Calculated properties

The (11-20) surface plane of CaPtGa (P-6m2) (slab thickness = 10.7 Å) was studied in HISS (remark: doubtful: it includes the strain energy of another functional's geometry), where its surface energy equals 1.1 J/m².
Within PET-OMat-S (machine-learned potential), the (100) surface of Ti2Ga5 (P4/mbm) (13.6 Å film) is found to have a surface energy of 1.4 J/m².
The (0 1 0) surface plane of NbVO5 (P21/m) (slab thickness = 7.4 Å) was studied in DFT (PBEsol), where its surface energy equals 0.5 J/m².
Within r2SCAN+D3(BJ), the (1 0 0) surface plane of ordered In0.2Ga0.8As0.8Sb0.2 (Imm2) (slab thickness = 8.3 Å) is found to have a surface energy of 0.8 J/m².